DFT results

Nd2Te4O11 (C2/c)
functional: r2SCAN
Nd 5d PDOS per atom integrated over occupied states: 1.1
Nd 5d-band center vs. VBM (occupied states): -3.17 eV
Te 5s PDOS per atom integrated over occupied states: 1.3
Te 5s-band center vs. VBM (occupied states): -8.06 eV
Te 5p PDOS per atom integrated over occupied states: 1.9
Te 5p-band center vs. VBM (occupied states): -4.16 eV

monoclinic C10H10Ag3N3O12S2 (Pc, no. 7)
functional: r2SCAN+rVV10
electron effective mass along b: 3.5 m0
electron effective mass along the c axis: 5.4 m0

monoclinic Ta2RhPd6 (C2/m, no. 12)
functional: r2SCAN
ε_2 at 0.5 eV excluding the intraband (Drude) term: 78
ε_2 at 0.75 eV excluding the intraband (Drude) term: 47
ε_2 at 1 eV excluding the intraband (Drude) term: 39
ε_2 at 1.25 eV excluding the intraband (Drude) term: 38
ε_2 at 1.5 eV excluding the intraband (Drude) term: 35
ε_2 at 2 eV excluding the intraband (Drude) term: 25

orthorhombic La5NiIn2 (Pbam, no. 55)
functional: r2SCAN
ΔH_f: -0.4 eV/atom

rhombohedral BiRuF6 (R-3, no. 148)
functional: r2SCAN
magnitude of the Ru spin magnetic moment with spin-orbit coupling: 0.63 μ_B

orthorhombic Am4O3Br4 (Pmm2, no. 25)
functional: r2SCAN+rVV10
mean atoms-in-molecules (AIM) basin volume for Am: 20.9 Å³
mean atoms-in-molecules (AIM) basin volume for O: 12.8 Å³
mean atoms-in-molecules (AIM) basin volume for Br: 30.9 Å³

tetragonal RbTl2Zn2F7 (I4/mmm, no. 139)
functional: r2SCAN
mean atoms-in-molecules (AIM) basin volume for Rb: 21.4 Å³
mean atoms-in-molecules (AIM) basin volume for Tl: 27.9 Å³
mean atoms-in-molecules (AIM) basin volume for Zn: 8.4 Å³
mean atoms-in-molecules (AIM) basin volume for F: 13.2 Å³

monoclinic Sr4GeBr4 (C2/m, no. 12)
functional: r2SCAN+rVV10
energy above the ground-state hull: 6 meV atom⁻¹
E_coh per atom: 3.81 eV/atom
D_calc: 3.86 g/cc

PtS2Cl2 (C2/m)
functional: r2SCAN+rVV10
electron effective mass along the c axis: 0.44 m0
electron effective mass along b: 1.4 m0

rhombohedral K2Sm2IrO7 (R-3c, no. 167)
functional: r2SCAN
K 3p PDOS per atom integrated over occupied states: 5.9
K 3p-band center vs. VBM (occupied states): -12.05 eV
Sm 5d PDOS per atom integrated over occupied states: 1.2
Sm 5d-band center vs. VBM (occupied states): -2.37 eV
Ir 5d PDOS per atom integrated over occupied states: 6.0
Ir 5d-band center vs. VBM (occupied states): -4.93 eV

orthorhombic Y3MgPd2CuAl2 (Amm2, no. 38)
functional: r2SCAN
spectral width of the hyperbolic regime: 0.00 eV
interband ε_2 averaged over 800–2500 nm: 35

LiCoP2O7 (P21)
functional: r2SCAN+U
magnetic moment: 0.0 μB/atom